First-principles data

Calculations on an O atom (bonded to 2 In and 2 Zn; 2.81 Å from the defect) at interstitial H (charge -1; as H on metal; nearest metals In at 1.8 Å, In at 1.8 Å, In at 3.2 Å, In at 3.5 Å and In at 3.6 Å) in amorphous In-Zn oxide (In:Zn = 2:1) with HSE06 on r²SCAN geometries (remark: such values missed their lab check; a learned potential made the glass; usually not the lowest form at this charge; includes a lasting rearrangement of the glass) yield a ¹⁷O QCC (C_Q) of 3.85 MHz.
With r²SCAN, we obtain for an O atom (bonded to 3 Ga at 1.88 to 1.92 Å) in amorphous InGaO_x (In/Ga = 1/2) (defect-free, quenched sample 5) (remark: such values missed their lab check; a learned potential made the glass) a ¹⁷O QCC (C_Q) of 7.14 MHz and an asymmetry parameter of the nuclear quadrupole interaction of 0.11.
With r²SCAN, we obtain for an O atom (bonded to 3 Ga; 2.48 Å from the defect) at an O vacancy holding one H (charge -1; as H on metal; the missing O was bonded to 1 In and 2 Ga; nearest metals Ga at 1.3 Å, Ga at 1.8 Å, In at 2.4 Å, Ga at 3.1 Å and Ga at 3.6 Å) in amorphous InGaO_x (In/Ga = 1/5) (remark: such values missed their lab check; a learned potential made the glass; the structure isn't a minimum in HSE06; it may ionize in a larger cell; metals trap two of the electrons, and in HSE06 such forms are almost never as stable as charge +1) a ¹⁷O QCC (C_Q) of 5.28 MHz and an asymmetry parameter of the nuclear quadrupole interaction of 0.32.
With LAK on r²SCAN geometries, we obtain for an O atom (bonded to 1 In, 2 Ga and 1 Zn; to 1 In, 1 Ga and 1 Zn without the defect; 3.44 Å from the defect) at an O vacancy holding one H (charge -1; as H on metal; the missing O was bonded to 2 Ga; nearest metals Ga at 1.9 Å, Ga at 2.3 Å, Zn at 2.6 Å, Ga at 2.9 Å and Zn at 3.0 Å) in a-In–Ga–Zn–O with cation ratio In:Ga:Zn = 1:4:1 (remark: such values missed their lab check; a learned potential made the glass; metals trap two of the electrons, and in HSE06 such forms are almost never as stable as charge +1) a ¹⁷O QCC (C_Q) of 1.48 MHz.
With r²SCAN, we obtain for an O atom (bonded to 2 In and 2 Zn; 3.26 Å from the defect) at an O vacancy (charge 0; the missing O was bonded to 3 In and 1 Zn; nearest metals Zn at 1.9 Å, In at 1.9 Å, In at 2.1 Å, In at 2.3 Å and Ga at 3.3 Å) in a-In–Ga–Zn–O with cation ratio In:Ga:Zn = 2:1:3 (remark: such values missed their lab check; a learned potential made the glass) a ¹⁷O QCC (C_Q) of -3.69 MHz and an asymmetry parameter of the nuclear quadrupole interaction of 0.81.
Calculations on an O atom (bonded to 3 Ga; 3.18 Å from the defect) at interstitial H (charge -1; as a hydroxyl; nearest metals Ga at 2.5 Å, Ga at 2.5 Å, Ga at 2.7 Å, Ga at 3.2 Å and Ga at 3.2 Å) in non-crystalline Ga2O3 with HSE06 on r²SCAN geometries (remark: such values missed their lab check; a learned potential made the glass; metals trap two of the electrons) yield a ¹⁷O QCC (C_Q) of 5.15 MHz.
Calculations on an O atom (bonded to 2 In and 1 Ga at 1.80 to 2.09 Å) in a-In–Ga–Zn–O with cation ratio In:Ga:Zn = 3:2:1 (defect-free, quenched sample 8) with HSE06 on r²SCAN geometries (remark: such values missed their lab check; a learned potential made the glass) yield a ¹⁷O QCC (C_Q) of 4.39 MHz.
Calculations on an O atom (bonded to 3 In; 3.82 Å from the defect) at interstitial H (charge -1; as H on metal; nearest metals In at 1.7 Å, In at 2.7 Å, In at 2.9 Å, In at 3.3 Å and In at 3.4 Å) in amorphous InGaO_x (In/Ga = 2/1) with LAK on r²SCAN geometries (remark: such values missed their lab check; a learned potential made the glass; usually not the lowest form at this charge; includes a lasting rearrangement of the glass) yield a ¹⁷O QCC (C_Q) of 4.73 MHz.
Calculations on an O atom (bonded to 3 Ga; 2.36 Å from the defect) at interstitial H (charge -1; as H on metal; nearest metals Ga at 1.7 Å, In at 1.9 Å, Ga at 2.8 Å, Ga at 3.0 Å and Ga at 3.0 Å) in a-In–Ga–Zn–O with cation ratio In:Ga:Zn = 2:3:1 with HSE06 on r²SCAN geometries (remark: such values missed their lab check; a learned potential made the glass; usually not the lowest form at this charge) yield a ¹⁷O QCC (C_Q) of 5.47 MHz.
Calculations on an O atom (bonded to 2 Ga and 1 Zn; 3.95 Å from the defect) at interstitial H (charge +1; as a hydroxyl; nearest metals Ga at 2.3 Å, Zn at 2.4 Å, Ga at 2.5 Å, Ga at 2.5 Å and Zn at 2.6 Å) in amorphous GaZnO_x (Ga/Zn = 2/1) with HSE06 on r²SCAN geometries (remark: such values missed their lab check; a learned potential made the glass; the sign means little, as η is near 1) yield a ¹⁷O QCC (C_Q) of -5.04 MHz.